We ran LAK on r²SCAN geometries on a Zn atom (bonded to 5 O; 3.75 Å from the defect) at an O vacancy holding one H (charge -1; as H on metal; the missing O was bonded to 2 In, 1 Ga and 1 Zn; nearest metals Zn at 1.7 Å, Ga at 1.7 Å, In at 2.0 Å, In at 2.3 Å and Zn at 3.2 Å) in amorphous InGaZnO4 cooled from the melt at 3 K/ps (remark: such values missed their lab check; a learned potential made the glass; it may ionize in a larger cell; metals trap two of the electrons, and in HSE06 such forms are almost never as stable as charge +1; the sign means little, as η is near 1) and found that its quadrupole coupling C_Q of ⁶⁷Zn is -13.1 MHz.